Calculated properties

| compound | symmetry | system | method | peak power factor with holes at 300 K for 10 fs [μW/(cm K²)] | peak power factor with holes at 300 K for 10 fs along the best axis [μW/(cm K²)] | ratio of the best axis's peak power factor with holes at 300 K to the worst axis's at that doping |
|---|---|---|---|---|---|---|
| Ca2LaGeN | P4/mbm | temperature: 300, bands: hse06, doping: 20 | Boltzmann transport at a constant relaxation time (r²SCAN's bands fitted to HSE06's, with spin-orbit coupling) | 6.3 | 10.7 | 99.8 |